Calculated properties

When a neutral vacancy on the Al sublattice (V_Al) in P-AlCTi₃ (35-atom simulation cell, with respect to the elemental phases) is calculated with PET-OMAD-S (machine-learned potential), the formation energy is 3.21 eV.